Formula	Symmetry	System	Method	Remark	Result
ZnAlON	P3m1	temperature: 300, grain: 20	HSE06	-	κL along the highest-κL direction (BTE, HSE06, 300 K) 67.59 W/(m·K); Tr(κL)/3 of the isotope-pure crystal at room temperature from the phonon Boltzmann equation with HSE06 67.10 W/(m·K); four-phonon scattering fraction for heat-carrying phonons at room temperature (BTE, HSE06) 5.4 %; Λ at κ_cum/κL = 0.5 (HSE06 phonon BTE, 300 K) 192.6 nm; a-axis lattice thermal conductivity at room temperature (BTE, HSE06) 67.59 W/(m·K); phononic thermal conductivity κph parallel to the crystallographic b axis at room temperature from the BTE at the HSE06 level 67.59 W/(m·K)
(01-12)-oriented Sr2ZnTaO6 surface	R-3	-	r²SCAN+D3	-	surface energy 1.1 J/m²
B2 HfPt	-	-	r2SCAN	-	minimum principal-axis plasma energy ħω_p,min 6.97 eV; plasma frequency anisotropy ωp,mid/ωp,max along the principal axes 1; solar absorptance αs (flat surface) 31 %; visible light transmittance of a film 10 nm thick 46 %; plasmonic quality factor −ε1/ε2 at 633 nm 1.18; reflectivity at 633 nm 71 %
CsBa2GaTe4	Pnma	temperature: 300	Boltzmann equation in r²SCAN+rVV10	-	κl,avg (300 K, phonon BTE, r2SCAN) 0.29 W/(m·K); lattice thermal conductivity along the least conductive direction at room temperature (BTE, r2SCAN) 0.27 W/(m·K); κL,max/κL,min at room temperature (r2SCAN, BTE) 1.22; mean relative phonon linewidth at room temperature (dispersion-corrected r2SCAN) 6.5 %; relative coherence contribution to the lattice thermal conductivity at room temperature (dispersion-corrected r2SCAN) 55 %
(0001)-oriented SnGe7Te8 surface	R3m	-	r²SCAN+rVV10	-	surface energy 0.4 J/m²
SrCuF4	I4/mcm	-	Boltzmann equation in the hybrid HSE06	without scattering by spins	κ_lat anisotropy (most conductive over least conductive direction) at room temperature in HSE06 1; lowest principal lattice thermal conductivity κ_lat at room temperature with the HSE06 hybrid functional 3.49 W/(m·K); average κL at room temperature (HSE06, BTE) 3.54 W/(m·K)
Zr4O5F	P-42m	-	r2SCAN	-	G-modulus 104 GPa; Young's modulus of elasticity 270 GPa
WMoO4	P-421m	-	r²SCAN+U	-	G-modulus 91 GPa; Young's modulus of elasticity 241 GPa